{"compound": "single Cu adatom at a close-packed step of Mo(110)", "method": "r2SCAN+rVV10", "remark": "this method missed its lab check on metal adatoms; the slab's magnetism may be an artefact", "E_ads(step foot) relative to the gas-phase atom (negative = exothermic) [eV]": -4.301}
{"compound": "α-quartz silica", "space_group": "P3_221", "system": "Cu interstitial (Cu_i), global-minimum configuration found for each charge state", "method": "r²SCAN", "remark": "not checked against measurements", "trap level E_t − E_v (+1/+2) [eV]": 0.57, "d(E_T − E_V)/dp, +2/+1 level [meV/GPa]": 46, "linear pressure coefficient of E_CBM − ε(+2/+1) [meV/GPa]": 48}
{"compound": "TaPd2", "space_group": "Immm", "system": "r2SCAN structure, axes a < b < c", "method": "HSE", "G/A (ballistic) across (111) [×10¹⁵ S/m²]": 0.869}
{"compound": "gas-phase reaction ReEt(CO)5 → Re(CO)5 + Et", "method": "PBE0-D3(BJ)", "bond strength as the dissociation enthalpy at T = 298 K [kJ/mol]": 199.6, "entropy of reaction, ΔS_rxn (T = 298 K, P = 1 bar) [J/(mol K)]": 177}
{"compound": "bare amorphous InGaZnO4", "system": "surface In atom (bonded to 4 O, and to F of the adsorbate; 1.2 Å below the adsorbate-free surface's top heavy atom) beside intact adsorbed SiF4, coverage 0.86 per nm²", "method": "r2SCAN ΔSCF on r2SCAN+rVV10 geometries", "remark": "its lab check passed, but had no case like this; one small patch, and a learned potential made the glass; its calibration, in a metal, may not carry over", "In 3d5/2 BE (vs. E_vac of the adsorbate-free surface, one-point calibration to experiment) [eV]": 450.90}
{"compound": "α-AlF3(01-12) at its fivefold site", "system": "ligand transfer F* + AlCl3 → Cl* + AlFCl2, which hands Cl to a top Al atom (originally bonded to 5 F), 1.92 nm² cell", "method": "rev-vdW-DF2//r2SCAN+rVV10", "remark": "r2SCAN+rVV10 missed its lab check on barriers; no saddle was found; the ligand ends on another atom", "activation energy from the adsorbed state [eV]": 2.48}
{"compound": "W(110) with 0.9 F per nm² on its terrace", "system": "etch step *WF3 + *F → WF4(g) (the W is an adatom, and takes F from the terrace), 1.13 nm² cell", "method": "rev-vdW-DF2//r2SCAN+rVV10", "remark": "not checked against measurements", "reaction barrier [eV]": 0.97, "energy barrier of the back reaction from the adsorbed products [eV]": 0.68}
{"compound": "amorphous Al2O3 with 7.2 OH/nm²", "system": "reaction C8H17S* → C8H16 + SH* at a full inhibitor layer of 1-octanethiol (bound by OctSH + OH* → C8H17S* + H2O; 4.5 per nm²), surface cell area 1.11 nm²", "method": "ωB97M-V//r2SCAN+rVV10", "remark": "r2SCAN+rVV10 missed its lab check on layers' densities and losses; one patch of a glass that a learned potential made; the slab has a lower form", "energy barrier [eV]": 2.31, "reaction energy to the adsorbed products [eV]": 0.96, "ΔE_rxn to the separated products [eV]": 1.71, "energy cost of desorbing the volatile by-product [eV]": 0.75}
{"compound": "GaMe3 adsorbed on GaN(0001), with NH2 on three in four of the top Ga atoms and NH3 on the rest", "system": "intact molecule, surface coverage 0.95 nm^-2", "method": "r2SCAN+rVV10", "remark": "the slab has an unscreened polarization field", "surface preparation energy (distortion to the adsorption geometry) [eV]": 0.22, "adsorbate strain energy (distortion/interaction analysis) [eV]": 0.36, "interaction energy of the deformed adsorbate and surface [eV]": -1.40, "dispersion component of the adsorption energy from the nonlocal correlation functional [eV]": -0.37}
{"compound": "gas-phase electron-impact dissociative ionization e + FeOF2 → FeF2⁺ + O + 2e", "method": "ωB97M-V//ωB97X-D3(BJ)", "remark": "not checked against measurements; the double hybrid and the other functionals disagree", "thermochemical reaction threshold ΔE(0 K) [eV]": 12.81}
{"compound": "H-passivated Si(110) slab, one H per top Si atom, with 1.6 H per square nanometre adsorbed on it", "system": "1.25 nm² supercell", "method": "HSE06//r2SCAN+rVV10", "remark": "a rebuilt layer, which a real surface needn't reach; r2SCAN+rVV10 missed its lab check on level shifts", "valence-band maximum (VBM) of the upper half-slab on the absolute vacuum scale [eV]": -5.13, "lowest unoccupied eigenvalue of the upper half of the slab, aligned to the vacuum level [eV]": -3.45}
{"compound": "clean Cu(111)", "system": "H2 adsorbed on a full inhibitor layer of acetic acid (bound by AcOH → C2H3O2* + ½ H2; 6.7 per nm²), in-plane cell area 1.48 nm², pressure of the gas 10 Pa", "method": "transition-state theory on r2SCAN+rVV10", "remark": "this method missed its lab check on layers' densities and losses", "log10(equilibrium coverage) of the molecularly adsorbed species at 250 °C, as a fraction of sites and with reactions neglected": -9.5}
{"compound": "clean Ru(0001)", "system": "reaction Ru(EtCp)2 → C14H17Ru* + H* (by C-H scission; Ru(EtCp)2 = bis(ethylcyclopentadienyl)ruthenium) at a full inhibitor layer of benzotriazole (bound by benzotriazole → C6H5N3*; 1.9 per nm²), in-plane cell area 1.57 nm², pressure of the gas 10 Pa", "method": "transition-state theory on r2SCAN+rVV10", "remark": "not checked against measurements; with estimated vibrations", "Arrhenius activation energy E_a with the adsorbed state as initial state, T = 250 °C [eV]": 0.16, "log₁₀ of the Arrhenius prefactor for the surface reaction starting from the adsorbed state, in s⁻¹, at 250 °C": 12.8, "log10(k/s⁻¹) from the adsorbed state at 250 °C": 11.3, "log10 of the backward rate constant (s⁻¹) at 250 °C": 8.4, "log10 of the reaction probability at 250 °C": 0.0}
{"compound": "V_O near the orthorhombic Hf0.5Zr0.5O2(100)/amorphous Al2O3 interface", "system": "0.0 Å into the amorphous Al2O3 from interface 1, at a site bonded to 2 Al + 1 Hf + 1 Zr, Fermi level at the VBM of orthorhombic Hf0.5Zr0.5O2, against O2 molecules", "method": "HISS", "remark": "one site in one model; not checked against measurements", "formation energy of the +1 charge state [eV]": 1.49, "formation energy of the 0 charge state [eV]": 6.73, "formation energy of the -1 charge state [eV]": 12.73, "formation energy of the -2 charge state [eV]": 19.30}
{"compound": "otherwise H-covered Ge(001)-2×1, with its top layer of Si", "system": "band of the wag of SiH2 bonded to two Ge (mixed with the bend of SiH bonded to Cl and two Ge; one mode per cell) at the reacting site before the step Cl* + H* → HCl(g) (with both atoms from the first of two neighbouring top atoms that aren't dimerised (SiH-Cl and SiH-H); each site atom also has an outer H), 2.6 nm² surface cell", "method": "GGA-PBEsol", "remark": "not checked against measurements; rough, from few k-points", "IR band intensity per simulation cell (sum over both field directions parallel to the surface) [km/mol]": 46}
{"compound": "the gas-phase reaction SnH3(NiPr2) → SnH3(NHiPr) + propene", "method": "ωB97M-V//PBE0-D3(BJ)", "remark": "not checked against measurements", "ΔH‡ (298 K), one step [kJ/mol]": 257.0, "Gibbs free energy of activation at 298 K and 1 bar (one step) [kJ/mol]": 257, "Gibbs free energy of activation at 500 K and 1 bar (one step) [kJ/mol]": 257, "Gibbs free energy of activation at 700 K and 1 bar (one step) [kJ/mol]": 256}